DFT results

cubic GaAs, vacancy-C pair (V_{As}–C_{As}), charge +2, atom: Ga with 1 C at 1.98 Å and 2 As at 2.46 Å, 2.0 Å from the defect by r2SCAN => QTAIM atomic charge of Ga in the ground state 0.80 e, Bader charge difference Δq of Ga (defective minus pristine crystal) 0.13 e
beta-Ga2O3, S atom occupying an O lattice site, O site (3 × Ga, 1.84–1.94 Å), q = 0 by r2SCAN => Bader charge of one Ga atom 2.2 Å from the defect center 1.77 e, Ga Bader charge averaged over 2 atoms located 2.3 Å from the center of the defect 1.90 e, O Bader charge averaged over 4 atoms located 2.8 Å from the center of the defect -1.30 e, Bader charge of one O atom 2.9 Å from the defect center -1.31 e, Ga Bader charge averaged over 2 atoms located 2.9 Å from the center of the defect 1.91 e, O Bader charge averaged over 3 atoms located 3.1 Å from the center of the defect -1.30 e
wurtzite GaN, vacancy-F pair (V_{Ga}–F_{N}), charge -1, atom: Ga with 3 N at 1.89 to 1.91 Å and 1 F at 2.06 Å, 2.1 Å from the defect by r2SCAN => QTAIM atomic charge of Ga in the ground state 1.65 e, Bader charge difference Δq of Ga (defective minus pristine crystal) 0.04 e